Computed values

PBEsol predicts that B (interstitial) at the CoSi2(111)∥Ru(0001) coincidence interface (CoSi2 termination: Si) (one solute atom per 0.86 nm², matched at 7:13 surface cells, rotated by 5.2°, Ru strained by 2% and 2%) (remark: the same calculation in r2SCAN missed its lab check; an idealized interface, with no sites tried inside the Ru; the conductor would break within itself first) has a Rice-Wang change in the work of separation per solute atom (negative if embrittling) (solute on the CoSi2 fracture surface) of 0.80 eV. HSE06 on r2SCAN geometries gives an O atom (bonded to 3 In and 1 Zn at 2.09 to 2.30 Å) in amorphous In-Zn oxide (In:Zn = 1:2) (defect-free, quenched sample 2) (remark: such values missed their lab check; a learned potential made the glass) a quadrupole coupling C_Q of ¹⁷O of -2.15 MHz. TASK on r2SCAN geometries gives R3m-structured InGaZnO4 with 4.9×10²⁰ Ti atoms per cubic centimeter in place of 4% of its Ga atoms (crystal with Ga and Zn in separate layers, periodic array of neutral dopants, at the undoped r2SCAN lattice, no spin-orbit coupling) (remark: the same calculation in HSE06 missed its lab check) a rise of the absorption edge (undoped host with as many electrons in rigid bands) of 0.721 eV, an optical effective mass (undoped host with as many electrons in rigid bands) of 0.369 m_e and a unscreened plasma energy (undoped host with as many electrons in rigid bands) of 1.35 eV. PBEsol ΔSCF on r2SCAN+rVV10 geometries gives an O atom (bonded to C, and to Si of the surface) of intact adsorbed COS on Si-terminated bare CoSi2(111) surface (outermost trilayer Si-Co-Si) (coverage 0.91 per nm²) (remark: not checked against measurements; at best metastable, as a reacted form is lower) a core-level O 1s binding-energy shift (relative to O bonded to C in gaseous COS, after adding the adsorbate-free surface's work function) of -3.50 eV.